DFT results

hafnon (HfSiO4) by HSE06 hybrid DFT => clamped-ion dielectric permittivity ε(∞) 3.53, lowest optical phonon frequency at Γ 150 1/cm, highest Γ-point phonon frequency including LO–TO splitting 1118 1/cm [expt.: HfSiO4 (phase not stated): electronic permittivity = 3.8]
Sc2GeO5 (C2/c) by HSE06 hybrid DFT => clamped-ion dielectric permittivity ε(∞) 3.43, lowest optical phonon frequency at Γ 101 1/cm, highest Γ-point phonon frequency including LO–TO splitting 881 1/cm
La2CrO6 (C2/c) by HSE06 hybrid DFT => clamped-ion dielectric permittivity ε(∞) 4.11, lowest optical phonon frequency at Γ 76 1/cm, highest Γ-point phonon frequency including LO–TO splitting 1026 1/cm
Ca2V2O7 (P-1) by HSE06 hybrid DFT => clamped-ion dielectric permittivity ε(∞) 3.51, lowest optical phonon frequency at Γ 70 1/cm, highest Γ-point phonon frequency including LO–TO splitting 1021 1/cm
Sr2PaO4 (Pbam) by PBEsol+U => clamped-ion dielectric permittivity ε(∞) 4.09, lowest optical phonon frequency at Γ 64 1/cm, highest Γ-point phonon frequency including LO–TO splitting 567 1/cm
Er2Te4O11 (C2/c) by r2SCAN meta-GGA => clamped-ion dielectric permittivity ε(∞) 4.43, lowest optical phonon frequency at Γ 40 1/cm, highest Γ-point phonon frequency including LO–TO splitting 817 1/cm
ordered Hf0.5Ti0.5O2 (P21212) by r2SCAN meta-GGA => clamped-ion dielectric permittivity ε(∞) 5.52, lowest optical phonon frequency at Γ 102 1/cm, highest Γ-point phonon frequency including LO–TO splitting 800 1/cm
beta-Pb3V2O8 by HSE06 hybrid DFT => clamped-ion dielectric permittivity ε(∞) 4.52, lowest optical phonon frequency at Γ 10 1/cm, highest Γ-point phonon frequency including LO–TO splitting 937 1/cm
Gd3GaO6 (Cmc21) by HSE06, on the structure from r²SCAN => clamped-ion dielectric permittivity ε(∞) 3.81
ThSiO4 (P21/c) by r2SCAN meta-GGA => clamped-ion dielectric permittivity ε(∞) 3.79, lowest optical phonon frequency at Γ 79 1/cm, highest Γ-point phonon frequency including LO–TO splitting 1057 1/cm
3C-SiC by r2SCAN meta-GGA => clamped-ion dielectric permittivity ε(∞) 6.52, lowest optical phonon frequency at Γ 799 1/cm, highest Γ-point phonon frequency including LO–TO splitting 979 1/cm [expt.: electronic permittivity = 6.38 (3C, infrared transmission)]
ScGa(BO3)2 (R-3) by r2SCAN meta-GGA => clamped-ion dielectric permittivity ε(∞) 3.57, lowest optical phonon frequency at Γ 211 1/cm, highest Γ-point phonon frequency including LO–TO splitting 1402 1/cm
ZrSnO4 (Cmmm) by r2SCAN meta-GGA => clamped-ion dielectric permittivity ε(∞) 4.32, lowest optical phonon frequency at Γ 124 1/cm, highest Γ-point phonon frequency including LO–TO splitting 765 1/cm
La2TiO5 (Pnma) by r2SCAN meta-GGA => clamped-ion dielectric permittivity ε(∞) 4.24, lowest optical phonon frequency at Γ 47 1/cm, highest Γ-point phonon frequency including LO–TO splitting 849 1/cm
Ca2Zr3O8 (C2/m) by r2SCAN meta-GGA => clamped-ion dielectric permittivity ε(∞) 3.73, lowest optical phonon frequency at Γ 109 1/cm, highest Γ-point phonon frequency including LO–TO splitting 687 1/cm
TlHPO3 (P21/c) by HSE06 hybrid DFT => clamped-ion dielectric permittivity ε(∞) 2.91, lowest optical phonon frequency at Γ 20 1/cm, highest Γ-point phonon frequency including LO–TO splitting 2936 1/cm